First-principles data

Compound	System	Theory	Remark	²⁹Si isotropic hyperfine coupling constant [MHz]	Anisotropic HF interaction constant b for ²⁹Si (defined by A∥ = a + 2b) [MHz]
sinoite (disilicon dinitride oxide)	C–vacancy defect pair (C_{N}–V_{N}), charge -1, spin 1/2, about C1 symmetry, nucleus: Si with 1 O at 1.62 Å and 3 N at 1.70 to 1.72 Å, 2.95 Å from the atom with the most spin	hybrid DFT (HSE06)	the isotropic part lacks core polarization	-32.5	-2.29